First-principles data

- Ti6Rh5Au in #71: r²SCAN log moment slope with log volume 1.86, hydrostatic bulk modulus 195 GPa